At the r2SCAN+rVV10 level, orthorhombic NaC2H3N4·2H2O in Pnma, #62 shows a ΔEf of -0.5 eV/atom. At the spin-polarised G0W0@HSE06 (with r2SCAN+U's spin-orbit coupling added) level, triclinic V5MgO10 in P1, #1 shows an energy separation between spin-up and spin-down conduction band minima from one-shot GW on HSE06 with spin-orbit interaction of 0.30 eV, a QP band gap Eg (G0W0/HSE06, with SOC) of 1.92 eV and a separation between the CBM and the lowest empty d state in spin-orbit-corrected one-shot GW starting from HSE06 of 0.00 eV. At the DFT (r2SCAN) level, HfCr2 in Fd-3m (no spin) shows a shear modulus of 72.5 GPa and an elastic modulus of 194 GPa. At the DFT (r2SCAN) level, half-Heusler BiPtY shows a ρ_calc of 10.87 g/cm^3, an energy relative to competing phases of -173 meV per atom, a cohesion energy of 5.20 eV/atom and a DOS(EF) of 0.01 per eV per atom.